First-principles data

According to r²SCAN, Sc3Co2RuSn3 in P-62m has a maximum integrated spin magnetization within an atomic sphere of 1.27 μ_B and an energy change from the most favourable altermagnetic order to the most favourable competing order of -4.5 meV per magnetic atom.